Crystal  Case  Method  Remark  Result
the reaction NH* → H* + N* on Mo(321)  -  RPBE//rev-vdW-DF2  -  E_a from the adsorbed reactant 1.04 eV
reaction Al(acac)(CH3)2* → Al(CH3)2* + acac* on Ru(10-15)  acac: acetylacetonate  rev-vdW-DF2  this method missed its lab check; only an estimate, as no saddle converged; further bonds break past the saddle  E_a from the adsorbed reactant 0.21 eV; transition-state level on the energy profile, with the gas-phase reactant as zero -2.68 eV
HN(CH3)2(a) → N(CH3)2(a) + H(a) on the Ir(111) facet  -  RPBE//rev-vdW-DF2  -  E_a from the adsorbed reactant 1.18 eV; transition-state level on the energy profile, with the gas-phase reactant as zero 0.64 eV
dissociation of an adsorbed C6 chain into CCCC* and C2* on the Rh(211) surface  chain-C6: a chain of bare carbon atoms  optB88-vdW//rev-vdW-DF2  the same calculation in rev-vdW-DF2 missed its lab check  E_a from the adsorbed reactant 0.97 eV
CHCCCHCHC* dissociation into CHCHCCCH* and C* on the Ni/Si-terminated NiSi(111) surface  -  RPBE//rev-vdW-DF2  -  E_a from the adsorbed reactant 1.26 eV